DFT results

Q: What does r²SCAN+rVV10 give for Fm-3m LiCl(100) on F-43m InAs(110)?
A: The work of separation W$_{sep}$ is 0.201 J m⁻², the minimum distance across the interface d$_{min}$ is 3.00 angstrom and the dipole potential step across the interface is 0.0110 eV.

Task: estimate the r²SCAN+rVV10 result for hexagonal Zr$_5$Ge$_3$ (10-10) on a cubic ZnSe (110) substrate (remark: this method failed a lab check: work of separation).
Answer: work of separation W$_{sep}$ 2.11 J m⁻²

Task: estimate the r²SCAN+rVV10 result for cubic Nb$_3$Ge (111) on a hexagonal BN (0001) substrate (remark: this method failed a lab check: work of separation).
Answer: work of separation W$_{sep}$ 0.686 J m⁻²

Task: estimate the r2SCAN result for tetragonal titanium phosphide (Ti$_3$P) (I-4).
Answer: bulk modulus 153 GPa

Q: What does r2SCAN give for hexagonal zirconium aluminum boride (Zr$_2$AlB$_2$) (P-6m2)?
A: The formation energy per atom is -0.8 eV/atom.

Q: What does r²SCAN+rVV10 with HSE06 band edges give for P42/mnm TiO2(110) on Pnma MoO3(100)?
A: The valence band offset ΔE$_v$ (positive if lower in MoO$_3$) is 1.47 eV and the conduction band offset ΔE$_c$ (positive if lower in MoO$_3$) is 1.64 eV.

Q: What does HSE06 with r²SCAN's spin-orbit shift give for ZrSSe on Mo0.5W0.5Te2 (remark: unreliable, as it has next to no gap)?
A: The computed band gap E$_g$ of Mo$_{0.5}$W$_{0.5}$Te$_2$ is 1.29 eV and the computed band gap E$_g$ of ZrSSe is 1.38 eV.

Q: What does r²SCAN+rVV10 give for orthorhombic Ni$_2$Ge (001) on a rock-salt MgO (100) substrate?
A: The minimum distance across the interface d$_{min}$ is 1.97 angstrom and the dipole potential step across the interface is 1.79 eV.

Task: estimate the r2SCAN result for hexagonal Zr$_5$Si$_3$O (P6$_3$/mcm).
Answer: net magnetic moment μ 0.0 Bohr magnetons per atom

Task: estimate the r²SCAN+rVV10 with HSE06 band edges result for the cubic BaS (100)/orthorhombic BaCeO$_3$ (010) heterojunction.
Answer: valence band offset ΔE$_v$ (positive if lower in BaCeO$_3$) 1.29 eV and conduction band offset ΔE$_c$ (positive if lower in BaCeO$_3$) 0.455 eV

Q: What does r²SCAN+rVV10 with HSE06 band edges give for In (101)/ML PbI$_2$ (remark: this method failed a lab check: a barrier's change between two contacts, against spectra)?
A: The Φ$_{Bp}$ is 2.84 eV.

Task: estimate the r²SCAN+rVV10 with HSE06 band edges result for the rock-salt NaI (110)/cubic ScNiBi (110) heterojunction, lattice match 2.
Answer: valence band offset ΔE$_v$ (positive if lower in ScNiBi) -3.74 eV and conduction band offset ΔE$_c$ (positive if lower in ScNiBi) 0.521 eV

Q: What does r²SCAN+rVV10 give for cubic RbCaF$_3$ (110) on a trigonal B$_2$O$_3$ (01-11) substrate, lattice match 3?
A: The work of separation W$_{sep}$ is 0.832 J m⁻², the minimum distance across the interface d$_{min}$ is 1.46 angstrom and the dipole potential step across the interface is -1.52 eV.

Q: What does r²SCAN+rVV10 with HSE06 band edges give for the tetragonal FePt (101)/tetragonal MgH$_2$ (101) interface (remark: this method failed a lab check: a barrier's change between two metals on one substrate)?
A: The Φ$_{Bn}$ is 2.24 eV and the Φ$_{Bp}$ is 2.64 eV.

Task: estimate the r²SCAN with HSE06 band edges result for AlSb (110) with a TaN overlayer (remark: this method failed a lab check: a barrier's change between two contacts on one III–V crystal; this method failed a lab check: a barrier's change between two nitrides or other such compounds on Si or Ge).
Answer: Φ$_{Bn}$ 1.33 eV and Φ$_{Bp}$ 0.243 eV

Task: estimate the r²SCAN+rVV10 result for CoAl(110) on Mo2C(111) (ζ-Fe2N structure).
Answer: work of separation W$_{sep}$ 3.30 J m⁻², adhesion energy W$_{ad}$ (capped at twice the metal's surface energy) 3.30 J m⁻², contact angle 76.6 ° and interface distance d$_{int}$ 1.70 angstrom

Task: estimate the r²SCAN+rVV10 with HSE06 band edges result for P213 RhSi(111) on P42/mnm TiO2(110) (remark: this method failed a lab check: a barrier's change between two metals on one substrate).
Answer: Φ$_{Bn}$ 0.428 eV and Φ$_{Bp}$ 2.95 eV

Q: What does r²SCAN+rVV10 give for 1L-WSe$_2$/1L-ZrS$_2$?
A: The interlayer binding energy is 15.7 meV/Å², the vertical distance between the layers is 3.43 angstrom and the interlayer dipole step is -0.117 eV.

Task: estimate the r²SCAN+rVV10 result for I41/amd NbBO4(110) on P4/nmm BaHBr(101).
Answer: work of separation W$_{sep}$ 0.733 J m⁻², minimum distance across the interface d$_{min}$ 2.61 angstrom and dipole potential step across the interface 0.383 eV

Q: What does r²SCAN+rVV10 give for 1T'-MoTe$_2$ (001) on a TaN (10-10) (P-6m2) substrate?
A: The work of separation W$_{sep}$ is 0.421 J m⁻², the minimum distance across the interface d$_{min}$ is 3.28 angstrom and the ΔΦ (MoTe$_2$ relative to TaN) is -0.821 eV.

Task: estimate the r²SCAN+rVV10 with HSE06 band edges result for the trigonal ZrS$_2$ (0001)/monoclinic AlNbO$_4$ (20-1) heterojunction, lattice match 2.
Answer: valence band offset ΔE$_v$ (positive if lower in AlNbO$_4$) 0.0450 eV and conduction band offset ΔE$_c$ (positive if lower in AlNbO$_4$) -3.40 eV

Q: What does r²SCAN+rVV10 give for F-43m AlAs(100) on F-43m GaAs(100), fit 2?
A: The minimum distance across the interface d$_{min}$ is 2.44 angstrom.

Q: What does HSE06+SOC give for an In$_{0.25}$Ga$_{0.75}$As$_{0.75}$Sb$_{0.25}$/GaAs$_{0.5}$Sb$_{0.5}$ heterostructure, pseudomorphic on InP(001)?
A: The conduction band offset ΔE$_c$ (positive if lower in In$_{0.25}$Ga$_{0.75}$As$_{0.75}$Sb$_{0.25}$) is 0.308 eV, the valence band offset ΔE$_v$ (positive if lower in GaAs$_{0.5}$Sb$_{0.5}$) is -0.101 eV, the computed band gap E$_g$ of In$_{0.25}$Ga$_{0.75}$As$_{0.75}$Sb$_{0.25}$ is 0.534 eV and the computed band gap E$_g$ of GaAs$_{0.5}$Sb$_{0.5}$ is 0.741 eV.

Task: estimate the r2SCAN result for BeTe (110) with a Ca overlayer.
Answer: interfacial energy -3.48 J m⁻²